Computed values

surface reaction HF(ads) → F(ads) + H(ads) on W(110) / harmonic transition-state theory on r2SCAN+rVV10//rev-vdW-DF2 (remark: the same calculation in rev-vdW-DF2 missed its lab check on barriers) / log₁₀ of the forward rate constant k_f (s⁻¹) at 200 °C 12.3 / log₁₀ of the forward rate constant k_f (s⁻¹) at 300 °C 12.3 / log₁₀ of the forward rate constant k_f (s⁻¹) at 400 °C 12.2 / common logarithm of the rate constant of the back reaction in s⁻¹ per site, at 300 °C and unit coverages -2.8 / reactive sticking coefficient at 300 °C (log10) 0.0
surface reaction RhCl3(ads) + Zn(ads) → RhCl2(ads) + ZnCl(ads) on Rh(111) / harmonic transition-state theory on r2SCAN+rVV10//rev-vdW-DF2 (remark: the same calculation in rev-vdW-DF2 missed its lab check on barriers; the slab's lower magnetic state isn't used) / lg(k_f/s⁻¹) at 200 °C, site-normalised, unit coverages 12.0 / lg(k_f/s⁻¹) at 300 °C, site-normalised, unit coverages 12.1 / lg(k_f/s⁻¹) at 400 °C, site-normalised, unit coverages 12.2 / common logarithm of the rate constant of the back reaction in s⁻¹ per site, at 300 °C and unit coverages 10.2
CO2* → CO* + O* on Mo(110) at a CO precoverage of 7.1 nm⁻², 1.12 nm² cell / harmonic transition-state theory on rev-vdW-DF2 (remark: this method missed its lab check on clean surfaces' barriers; no saddle, as the path falls straight to the products) / log₁₀ of the forward rate constant k_f (s⁻¹) at 200 °C 12.3 / log₁₀ of the forward rate constant k_f (s⁻¹) at 300 °C 12.5 / log₁₀ of the forward rate constant k_f (s⁻¹) at 400 °C 12.7 / common logarithm of the rate constant of the back reaction in s⁻¹ per site, at 300 °C and unit coverages -1.3
reaction CHNH* → CNH* + H* on Si-terminated ZrSi2(021) (axes c < a < b) / harmonic transition-state theory on rev-vdW-DF2 (remark: this method missed its lab check on barriers) / log₁₀ of the forward rate constant k_f (s⁻¹) at 200 °C 4.0 / log₁₀ of the forward rate constant k_f (s⁻¹) at 300 °C 5.5 / log₁₀ of the forward rate constant k_f (s⁻¹) at 400 °C 6.5 / common logarithm of the rate constant of the back reaction in s⁻¹ per site, at 300 °C and unit coverages 7.1
surface reaction CH3C_ads → CH2C_ads + H_ads on CoSi(100), Co/Si termination / harmonic transition-state theory on rev-vdW-DF2 (remark: this method missed its lab check on barriers) / log₁₀ of the forward rate constant k_f (s⁻¹) at 200 °C 6.1 / log₁₀ of the forward rate constant k_f (s⁻¹) at 300 °C 7.2 / log₁₀ of the forward rate constant k_f (s⁻¹) at 400 °C 8.0 / common logarithm of the rate constant of the back reaction in s⁻¹ per site, at 300 °C and unit coverages 9.9
the reaction Ru(PF3)3* → Ru(PF3)2* + PF3* on Ru/Si-terminated CsCl-type RuSi(110) / harmonic transition-state theory on r2SCAN+rVV10//rev-vdW-DF2 (remark: the same calculation in rev-vdW-DF2 missed its lab check on barriers) / log₁₀ of the forward rate constant k_f (s⁻¹) at 200 °C 0.6 / log₁₀ of the forward rate constant k_f (s⁻¹) at 300 °C 2.7 / log₁₀ of the forward rate constant k_f (s⁻¹) at 400 °C 4.1 / common logarithm of the rate constant of the back reaction in s⁻¹ per site, at 300 °C and unit coverages 3.8
the reaction Ru(C2H5)Cp(CO)2* + H* → Ru(C2H5)(CO)2* + CpH* on Ru(0001) precovered with 7.5 H per nm², 1.59 nm² cell / harmonic transition-state theory on rev-vdW-DF2 (remark: this method missed its lab check on clean surfaces' barriers; a lower path, on which other bonds change too, may exist; DFT didn't follow the whole path; may be too fast, as any rise to the separated fragments isn't counted) / lg(k_f/s⁻¹) at 200 °C, site-normalised, unit coverages -2.4 / lg(k_f/s⁻¹) at 300 °C, site-normalised, unit coverages 0.4 / lg(k_f/s⁻¹) at 400 °C, site-normalised, unit coverages 2.5
hydrogen transfer to the surface (SiH4* → SiH3* + H*) on Si-terminated C54-TiSi2(111) with an initial Ti adatom density of 17.6 nm⁻², 1.36 nm² cell / harmonic transition-state theory on RPBE//rev-vdW-DF2 (remark: an adsorbed state may be short-lived; it may split as it lands; the program warned about an electronic state; the saddle is mainly another motion than the bond's breaking) / log₁₀ of the forward rate constant k_f (s⁻¹) at 200 °C 11.6 / log₁₀ of the forward rate constant k_f (s⁻¹) at 300 °C 11.7 / log₁₀ of the forward rate constant k_f (s⁻¹) at 400 °C 11.7
CH2C(O)CHC(CH2)O* → CH2C(CH)O* + CH2CO* on Ni(111) / harmonic transition-state theory on RPBE//rev-vdW-DF2 / log₁₀ of the forward rate constant k_f (s⁻¹) at 200 °C 2.7 / log₁₀ of the forward rate constant k_f (s⁻¹) at 300 °C 4.6 / log₁₀ of the forward rate constant k_f (s⁻¹) at 400 °C 6.0 / common logarithm of the rate constant of the back reaction in s⁻¹ per site, at 300 °C and unit coverages 9.9
Mo(CO)4* → Mo(CO)3* + CO* on the Mo/N-terminated β-Mo2N(001) surface / harmonic transition-state theory on optB88-vdW//rev-vdW-DF2 (remark: the same calculation in rev-vdW-DF2 missed its lab check on barriers; a bond is so stretched that an adsorbate may be little more than its pieces; a ligand is bound by another atom than usual; the saddle has no imaginary mode on a rigid slab) / log₁₀ of the forward rate constant k_f (s⁻¹) at 200 °C 8.3 / log₁₀ of the forward rate constant k_f (s⁻¹) at 300 °C 9.1 / log₁₀ of the forward rate constant k_f (s⁻¹) at 400 °C 9.7
reaction TiCp(NH)Cl* → TiCpNCl* + H* on N/Ti-terminated TiN(100) / harmonic transition-state theory on optB88-vdW//rev-vdW-DF2 (remark: the same calculation in rev-vdW-DF2 missed its lab check on barriers) / log₁₀ of the forward rate constant k_f (s⁻¹) at 200 °C -2.4 / log₁₀ of the forward rate constant k_f (s⁻¹) at 300 °C 0.2 / log₁₀ of the forward rate constant k_f (s⁻¹) at 400 °C 2.1 / common logarithm of the rate constant of the back reaction in s⁻¹ per site, at 300 °C and unit coverages 6.9
dissociation of adsorbed SiI(CH3)2 into adsorbed Si(CH3)2 and I on Cu(111) / harmonic transition-state theory on r2SCAN+rVV10//rev-vdW-DF2 (remark: the same calculation in rev-vdW-DF2 missed its lab check on barriers; an adsorbate has partly split) / log₁₀ of the forward rate constant k_f (s⁻¹) at 200 °C 13.0 / log₁₀ of the forward rate constant k_f (s⁻¹) at 300 °C 13.0 / log₁₀ of the forward rate constant k_f (s⁻¹) at 400 °C 12.9
cleavage of hydrogen from surface-bound CH3NCH, with CH2NCH and H both staying adsorbed, on CoSi2(111) terminated by silicon / harmonic transition-state theory on optB88-vdW//rev-vdW-DF2 (remark: the same calculation in rev-vdW-DF2 missed its lab check on barriers) / log₁₀ of the forward rate constant k_f (s⁻¹) at 200 °C -0.5 / log₁₀ of the forward rate constant k_f (s⁻¹) at 300 °C 1.7 / log₁₀ of the forward rate constant k_f (s⁻¹) at 400 °C 3.3 / common logarithm of the rate constant of the back reaction in s⁻¹ per site, at 300 °C and unit coverages 8.0
the reaction CH3C(N)NC* → CH3CN* + CN* on Ir(111) / harmonic transition-state theory on optB88-vdW//rev-vdW-DF2 (remark: the same calculation in rev-vdW-DF2 missed its lab check on barriers) / log₁₀ of the forward rate constant k_f (s⁻¹) at 200 °C 4.9 / log₁₀ of the forward rate constant k_f (s⁻¹) at 300 °C 6.5 / log₁₀ of the forward rate constant k_f (s⁻¹) at 400 °C 7.7 / common logarithm of the rate constant of the back reaction in s⁻¹ per site, at 300 °C and unit coverages 9.0
the reaction SiCl3OCH3* → SiCl2OCH3* + Cl* on Si-terminated TaSi2(10-12) / harmonic transition-state theory on optB88-vdW//rev-vdW-DF2 (remark: the same calculation in rev-vdW-DF2 missed its lab check on barriers) / log₁₀ of the forward rate constant k_f (s⁻¹) at 200 °C 6.0 / log₁₀ of the forward rate constant k_f (s⁻¹) at 300 °C 7.1 / log₁₀ of the forward rate constant k_f (s⁻¹) at 400 °C 7.9 / common logarithm of the rate constant of the back reaction in s⁻¹ per site, at 300 °C and unit coverages -2.6 / reactive sticking coefficient at 300 °C (log10) -4.7
SiHN(CH3)2* → SiN(CH3)2* + H* step on the Si-terminated RhSi(011) slab (MnP prototype, axes b < a < c) / harmonic transition-state theory on optB88-vdW//rev-vdW-DF2 (remark: the same calculation in rev-vdW-DF2 missed its lab check on barriers) / log₁₀ of the forward rate constant k_f (s⁻¹) at 200 °C 6.8 / log₁₀ of the forward rate constant k_f (s⁻¹) at 300 °C 8.1 / log₁₀ of the forward rate constant k_f (s⁻¹) at 400 °C 9.0 / common logarithm of the rate constant of the back reaction in s⁻¹ per site, at 300 °C and unit coverages 10.6